DFT results

| Compound | Symmetry | Case | Theory | Remark | Result |
|---|---|---|---|---|---|
| SnPbGeBr6 | P312 | - | LDA | - | hole effective mass (harmonic mean over directions) 0.693 m_e; ΔE_mix vs. P-31m Pb2GeBr6 and P-31m Sn2GeBr6 0.158 meV/atom |
| ferrous pseudobrookite (iron dititanate) | - | neutral vacant O site (next to 2 Fe and 2 Ti), 48 atoms per supercell, pure elements as reference | r2SCAN+rVV10 | - | E_f 5.58 eV |
| LaHfAu2Ga2 | No. 187 | (11-20) surface, t_film = 6.7 Å | SG4 | - | near-Fermi-level density of states (DOS, window half-width ≈ 0.2 eV) 0.844 states/eV per atom |
| Ti2PtAl3 | Cmmm | (100) surface, 9.5 Å film | GGA-PBEsol | - | surface energy 2.10 J/m² |
| alpha-La2W2O9 | - | W-site Te (6-fold site), on 1 of 4 sublattice sites | HSE | - | calculated widest DOS gap near the Fermi level EF 4.602 eV; calculated energy separation between the highest filled and lowest empty states 4.602 eV |
| α-CV2 | - | (001) surface, t_film = 12.5 Å | r²SCAN | - | surface energy 3.34 J/m² |
| YCu2Ga2 | No. 129 | (100) surface, t_film = 6.1 Å | HSE | doubtful: it includes the strain energy of another functional's geometry | surface energy 1.41 J/m² |
| A15 Mo3Pt | - | Pt-site As, 6.25% As doping | HSE12s | - | near-Fermi-level density of states (DOS, window half-width ≈ 0.4 eV) 0.790 states/eV per atom |
| Pb3S2I2 | No. 12 | (110) surface, t_film = 12.3 Å | HSE | - | calculated Eg (direct) 2.498 eV |
| Ca2PdZn4Si3 | No. 115 | - | MS-B86bl | - | near-Fermi-level density of states (DOS, window half-width ≈ 0.4 eV) 0.307 states/eV per atom |
| Ga6N5Sb | Pm | neutral Ga vacancy (site 3 of 6), 24-atom cell | r²SCAN | - | near-Fermi-level density of states (DOS, window half-width ≈ 0.4 eV) 0.107 states/eV per atom |
| Ta2NbSi2 | P4/mbm | - | PET-OMAD-S (machine-learned potential) | - | elastic-constant Debye temperature TD 416.9 K |
| Zr4C2TeSe | No. 187 | (11-20) surface, t_film = 3.5 Å | r²SCAN | - | work function 3.98 eV |
| Zn8AlGa | No. 12 | - | PET-OMAD-S (machine-learned potential) | doubtful: the cell and its end members may not have kept one structure | ΔE_mix vs. R-3m Zn4Al and R-3m Zn4Ga -1.277 meV/atom |
| CaCu4Al8 | No. 12 | Al-site Hg (14-fold site), on 1 of 16 sublattice sites | r2SCAN+SOC | - | near-Fermi-level density of states (DOS, window half-width ≈ 0.4 eV) 0.217 states/eV per atom |
| MoGeSi | No. 129 | (100) surface, t_film = 5.1 Å | HISS | - | work function 4.56 eV |